Simulation summary

With r2SCAN, we obtain for AlW2 in P4_2/mnm a theoretical band gap E_g of 0.00 eV.
With HSE06, we obtain for CrSiSe3 in R-3 a theoretical band gap E_g of 2.06 eV.
With HSE06, we obtain for TcIn31Te16S32 in P1 a theoretical band gap E_g of 1.70 eV.
Calculations on AuCs2Br5 in I4mm with r2SCAN+rVV10 yield a theoretical band gap E_g of 1.03 eV.
With HSE06, we obtain for ZnNaAs in P4/nmm a theoretical band gap E_g of 1.22 eV.
With r2SCAN, we obtain for Ti36O in P-3m1 (spin polarization neglected) a theoretical band gap E_g of 0.00 eV.
With HSE06, we obtain for ScP3O9 in P-1 a theoretical band gap E_g of 7.55 eV.
With HSE06, we obtain for HfSi2O6 in C2/c a theoretical band gap E_g of 6.37 eV.
With TASK, we obtain for BeHgSi2N4 in I-4 a theoretical band gap E_g of 2.83 eV.
Calculations on TlCuTe in P21/m with r2SCAN+rVV10 yield a theoretical band gap E_g of 0.38 eV.
With HSE06, we obtain for Bi16Sn15MoO56 in P-1 a theoretical band gap E_g of 2.09 eV.
With r2SCANh, we obtain for BiSc3Nb4P8O48S4 in P1 a theoretical band gap E_g of 3.90 eV.